Compound & Symmetry & System & experiment & Functional & Remark & Energy of formation [eV per atom] \\
\hline
ordered Mo$_{0.5}$W$_{0.5}$S$_{0.5}$Se$_{1.5}$ & P3m1 & - & - & LAK & doubtful: it includes the strain energy of another functional's geometry & -0.62 \\
CuHg$_{3}$ & Fm$\bar{3}$m & - & - & LAK & - & 0.47 \\
TaWS$_{4}$ & - & isolated sheet & - & PBE & - & -0.92 \\
HfNiSi2 & Pmm2 & - & - & PBEsol & - & -0.51 \\
α-bismuth orthoniobate & - & - & - & MACE-MPA-0 (machine-learned potential) & - & -2.24 \\
6H-SiC & P63mc & started as P63mc & formation enthalpy = -65.2 kJ/mol (6H, 298 K) & PET-OMat-S (machine-learned potential) & - & -0.26 \\
TaNb3C4 & Cmmm & - & - & PBE & - & -0.63 \\
Cs4Sn3S3 & Fmm2 & - & - & SCAN & doubtful: it includes the strain energy of another functional's geometry & -0.73 \\
Ga$_{2}$AlAs$_{3}$ & I$\bar{4}$m2 & - & - & r2SCAN & - & -0.51 \\
Sr$_{2}$HfMnO$_{6}$ & P4/mmm & - & - & PBE & not the ground state & -2.80 \\
CaY$_{2}$Ge$_{2}$ & P4/mbm & - & - & PET-OMat-S (machine-learned potential) & - & -0.75 \\
Zn$_{2}$Ga$_{2}$S$_{5}$ & P$\bar{3}$m1 & - & - & PBE+D3 & doubtful: it includes the strain energy of another functional's geometry & -0.64 \\
Na$_{2}$Sb$_{2}$O$_{3}$Se & Imm2 & - & - & MACE-MPA-0 (machine-learned potential) & - & -1.21 \\
cubic perovskite BaMoO3 & Pm-3m & - & formation enthalpy = -289 kcal/mol, or -2.506 eV/atom (298 K) & PBEsol & - & -2.56 \\
Hg2Be2S3Se & P3m1 & - & - & r2SCAN & - & -0.52 \\
ordered GaSe$_{0.5}$S$_{0.5}$ & R3m & - & - & SevenNet-l3i5+D3(BJ) (machine-learned potential) & - & -0.63 \\
InC & Fm$\bar{3}$m & - & - & PBEsol & - & 1.42 \\
Ba3In2O5F2 & I4/mmm & - & - & LDA & doubtful: it includes the strain energy of another functional's geometry & -2.85 \\
SnPtTe$_{4}$ & C2/m & - & - & PBE & doubtful: it includes the strain energy of another functional's geometry & -0.22 \\
ordered In$_{0.5}$Ga$_{0.5}$Te & R3m & - & - & r2SCAN+D3(BJ) & doubtful: it includes the strain energy of another functional's geometry & -0.41 \\
Na$_{2}$CoSnO$_{4}$ & C2/m & - & - & PBEsol & - & -1.51 \\
spinel MnNi$_{2}$O$_{4}$ & - & - & - & PBE & not the ground state; doubtful: it includes the strain energy of another functional's geometry & -1.03 \\
ordered Sc$_{0.5}$In$_{0.5}$N & P$\bar{3}$m1 & - & - & PET-OMat-S+D3(BJ) (machine-learned potential) & - & -0.99 \\
Sc2InAlO6 & P-6m2 & - & - & SevenNet-l3i5 (machine-learned potential) & - & -2.80 \\